Simulation summary

LiNbO3 (LN) [R3c, #161], LiNbO3-type structure, in uniaxial strain normal to (10-10), lateral lattice held
functional: DFT-PBEsol
true stress at 12% tensile strain: 8.60 GPa

amorphous Si3N4 with 4.3 NH2 and 4.3 NH per nm², etch step (*N)2(*NH)Si(NH2) + H2O(g) → (*N)(*NH)Si(NH2)(OH) + *NH (H2O breaking the Si-N back bond (to *N)), at the Si that starts bonded to N at 1.71, N at 1.71, N at 1.81 and N at 1.85 Å, whose 1.85 Å bond breaks, 1.16 nm² cell
functional: r2SCAN+rVV10
remark: one patch of a glass that a learned potential made; one site of one small amorphous model; the surface is metastable, as it has a lower form; so low a frequency is only rough
lower bound on the magnitude of the TS imaginary frequency: 135 cm^-1

CHNH(ads) → CNH(ads) + H(ads) on Si-terminated tetragonal MoSi2(112)
functional: RPBE//rev-vdW-DF2
transition-state energy relative to the adsorbed reactant: 1.09 eV

wurtzite AlN alloyed with Mg and Ti at 8.33% and 8.33% of the cation sites, respectively, (0001) film at 0% biaxial strain, one quasi-random Al40Mg4Ti4N48 cell, uniform polarization reversal through the layered hexagonal structure
functional: DFT (LDA)
remark: the same calculation in r2SCAN+rVV10 missed its lab check; real films switch at far lower fields
intrinsic E_c from the steepest slope of the path (forward): 27.9 MV/cm
intrinsic E_c from the steepest slope of the path (backward): 26.9 MV/cm

ordered Hf0.5Zr0.5O2 [Cmmm, #65], erbium substitutional on hafnium
functional: DD-RSH-CAM
remark: a lower state may be missing; the carriers may be the host's own; a charge may not be stable; a further charge may be stable; this method missed its lab check
most positive stable charge: 1 e

two-layer PtSe2 with antiparallel alignment and atomic planes ordered AbC AcB from bottom to top, under a vertical pressure of 8 GPa, sites lettered from the bottom, anions in capitals
functional: rev-vdW-DF2 with spin-orbit coupling
remark: not checked against measurements
site-averaged interlayer electrostatic potential difference φ_upper − φ_lower: 125.0 mV

the gas-phase dissociative electron attachment e⁻ + Zr(NH2)(NMe2) → Zr(NMe2)⁻ + NH2
functional: CCSD(T)//ωB97X-D3(BJ)
remark: not checked against measurements; a ground state's spin is unsure
E_th (thermochemical, 0 K): 3.79 eV

α-cristobalite SiO2(101) with 4.9 single silanols per nm², etch step (*O)GeF3 + HF(g) → *OH + GeF4(g) (HF breaking the last Ge-O back bond; once the site has reacted with 2 HF; Ge in place of the reacting Si atom; the site also has a dative bond to *OH), 1.63 nm² cell
functional: r2SCAN+rVV10
remark: the reference surface relaxed to a lower form; the saddle covers only part of the step
dipole change Δμ per cell along the outward surface normal (TS minus starting surface): -0.22 e Å

wurtzite Ga0.75Sc0.25N with Lu on 16.7% of the cation sites, stress-free, one quasi-random Ga28Sc12Lu8N48 cell, uniform polarization reversal through the layered hexagonal structure
functional: r2SCAN+rVV10
mean anion displacement relative to the cations: 1.110 Å
effective charge of an anion over its travel: -3.05 e

strontium-doped ZrO2, monoclinic P21/c polymorph, 6.25% cation-site substitution, 3.12% of O sites vacant as compensation, clamped to the polar phase's (001) plane at +2% biaxial strain, in its own lowest orientation, one quasi-random Zr30Sr2O62 cell
functional: r2SCAN+rVV10
remark: not checked against measurements; the monoclinic phase is strongly distorted
smallest of the three pseudocubic lattice parameters: 5.168 Å
second-longest pseudocubic lattice parameter: 5.172 Å
longest pseudocubic lattice parameter: 5.399 Å

amorphous Ga-Zn-O with Ga:Zn = 1:5, O atom (neighbours Ga at 1.88 Å (which has 4 O), Ga at 1.89 Å (4 O), Zn at 2.06 Å (3 O), Zn at 2.31 Å (4 O); 3.66 Å from the defect) at an O vacancy holding one H (charge 0; as H on metal; the missing O was bonded to 1 Ga and 3 Zn; nearest metals Ga at 1.6 Å, Zn at 2.0 Å, Zn at 2.1 Å, Zn at 2.8 Å and Ga at 3.2 Å)
functional: HSE06 on r2SCAN geometries
remark: not checked against measurements; a learned potential made the glass; this form is never the stable one in HSE06
isotropic component of the ¹⁷O hyperfine tensor: -45.7 MHz
¹⁷O hyperfine principal value (smallest in magnitude): -40.0 MHz
¹⁷O hyperfine principal value (intermediate in magnitude): -40.2 MHz
¹⁷O hyperfine coupling A_zz (largest-magnitude principal value): -56.9 MHz

TiN (100), bare, reaction imidazole → C3H3N2* + H* (by C-H scission, with the H going to the surface's N), 1.16 nm² cell
functional: r2SCAN+rVV10
remark: its electronic state is in doubt
d_TS(H–N) of the bond formed in the reaction: 1.30 Å
C–H separation at the saddle point for the bond that breaks: 1.38 Å
lower bound on ν_imag of the transition state: 1256 cm^-1

Al(Me-amd)I adsorbed on Al/Rh-terminated RhAl(110), Me-amd: N,N'-dimethylacetamidinate
functional: r2SCAN+rVV10//rev-vdW-DF2
remark: the same calculation in rev-vdW-DF2 missed its lab check; a pose with a barely broken bond is lower; some starts fell apart, so it may be short-lived
reaction energy of formation from solid aluminum and the gases CH4, NH3, HI and H2: 0.29 eV

CH3C(CH3)C(CH3)CH3 adsorbed on Al-terminated RuAl(100)
functional: rev-vdW-DF2
minimum bond length from adsorbed-species carbon to surface aluminum: 2.07 Å
longest C-C bond length in the adsorbate: 1.60 Å

gas-phase dissociation BMe(NH2)2 → B(NH2)2 + CH3
functional: r2SCAN-D4//ωB97X-D3(BJ)
remark: not checked against measurements
bond dissociation energy (BDE) at 0 K: 4.10 eV

a-In–Ga–Zn–O with cation ratio In:Ga:Zn = 1:1:4, Zn atom (bonded to 5 O; 3.85 Å from the defect) at an O vacancy holding one H (charge +1; as H on metal; the missing O was bonded to 2 Ga and 1 Zn; nearest metals Zn at 1.9 Å, Ga at 1.9 Å, Ga at 1.9 Å, Ga at 3.2 Å and Ga at 3.4 Å)
functional: DFT (r2SCAN)
remark: such values missed their lab check; a learned potential made the glass; the sign means little, as η is near 1
⁶⁷Zn quadrupolar coupling constant C_Q: -29.9 MHz
η (EFG): 0.90

conversion of [Sb(OH)3] to [Sb(C2O4)(OH)(H2O)] in water with uptake of C2H2O4 and release of H2O, ligand, in any protonation state: oxalate
functional: r2SCAN-D4/SMD//B3LYP-D4 with no outer waters
remark: not checked against measurements, and ωB97M-V/SMD's mean absolute error on binding constants is 8.1 log units
log K value for the reaction at 25 °C: 5.1

aluminum-doped HfO2/SiO2 on (001) silicon, Si dangling bond (backed by three Si) (charge +1; 1.0 Å into the Si from the Si/SiO2 interface at the channel's lower face; nearest its centre are Si at 0.0 Å, Si at 2.3 Å and Si at 2.3 Å) in a stack
functional: PBEsol on HSE06 geometries
remark: atoms' shifts narrowly missed their lab check; one small model of the interface
mean defect-induced chemical shift of the silicon 2p binding energy (initial state, 2 atoms, lower-valued of 2 environments at 4.0 Å from the defect centre): 0.18 eV
defect-induced Si 2p BE shift without final-state effects (one atom 4.0 Å from the defect center, higher signed value of the 2 site types there): 0.25 eV
initial-state O 1s binding energy shift due to the defect, for a single atom 4.0 Å from the defect centre: 0.06 eV

elementary step Al(Me-amd)(C2H5)* → Al(C2H5)* + Me-amd* on the Al/Co-terminated CoAl (110) facet, Me-amd: N,N'-dimethylacetamidinate
functional: rev-vdW-DF2
d(Al–N) at the transition state for the bond being cleaved: 2.65 Å
abs(ν_imag) at the TS, rigid slab: 35 cm^-1
net Bader charge of the adsorbate at the transition state: 0.17 e
zero-point energy correction to the forward activation energy: 0.00 eV

gaseous TiCl4(AsH3)⁻, doublet, anion of: (arsine)tetrachlorotitanium
functional: ωB97X-D3(BJ)
Hirshfeld spin population on the arsine ligand: 0.01

Mg-doped wurtzite ZnO with Mg on 50% of cation sites, (0001) film at +1% biaxial strain, one quasi-random Zn24Mg24O48 cell
functional: DFT-PBEsol
remark: the same calculation in r2SCAN+rVV10 missed its lab check
optical dielectric constant normal to the c-axis: 3.77
optical dielectric constant along the c-axis: 3.86

oxygen vacancy (V_O) close to the interface between amorphous HfO2 and amorphous Al2O3, 1.9 Å into the amorphous Al2O3 from interface 2, at a site bonded to 3 Al + 1 Hf
functional: hybrid DFT (HSE06)
remark: one site in one model; shallow levels aren't counted; a nearby site is lower; a lower state of another sort isn't counted; a lower structure may be missing
equilibrium trap charge state with E_F at E_v of a-HfO2: 2 e
stable charge q with the Fermi energy at the amorphous HfO2 conduction-band edge: 0.00 e

aqueous Si–N hydrolysis of the Si(NH2)F2-N(SiH3)2 cluster model of SiN_x with water as the attacking species, 3 further explicit waters, in pure water, associative path
functional: ωB97M-V/SMD//B3LYP-D4
remark: this method missed its lab check
ΔG(separated reactants → adduct IM3) at 25 °C: -9.0 kJ mol⁻¹
free energy of TS4 (3 hydrogen transfers) relative to the isolated reactants at 25 °C: 29.4 kJ mol⁻¹
Gibbs free energy change from the separated reactants to the fourth intermediate (an adduct) at 25 °C: -25.7 kJ mol⁻¹
Gibbs energy change from the separated reactants to the fifth transition state (Si–N bond rupture) at 25 °C: -19.5 kJ mol⁻¹
ΔG of the product complex vs. separated reactants (25 °C): -57.8 kJ mol⁻¹

GaAs (F-43m) with Ge on 3.7% of the Ga sites (8.1×10²⁰ cm⁻³), periodic array of neutral dopants, at the undoped r2SCAN lattice, no spin-orbit coupling
functional: LAK on r2SCAN geometries
remark: not checked against measurements; its carriers are neither clearly free nor bound
conduction electron group velocity as a fraction of the undoped band's at the filling level for one electron per dopant atom, corrected for folding by the dopant superlattice: 0.91
spectral weight of the unfolded conduction band at the level corresponding to one electron per dopant: 83 %
Ge-projected weight of the conduction band at the E_F expected for one electron per dopant: 11 %
projection of the pristine host conduction band onto the atom the dopant replaces, at the Fermi energy assuming one electron per dopant: 2.3 %